Computed values

DFT-r2SCAN run on AlN(0001) covered with ¾ F per top-layer Al, recoil ejection of Al from the surface, kick along the outward normal to the Al atom, which has 3 Al-N and 2 Al-F bonds to the surface and lies 1.69 Å below the highest atom, 1.00 nm² cell at 0 K finished: mean aluminum-nitrogen bond length to the surface before the kick = 1.92 Å, mean aluminum-fluorine bond length to the surface before the kick = 2.12 Å, q_Bader of the kicked Al (before the kick) = 2.44 e, pre-recoil average Bader net charge of the fluorine atoms bonded to it = -0.90 e, pre-recoil average Bader net charge of the nitrogen atoms bonded to it = -2.36 e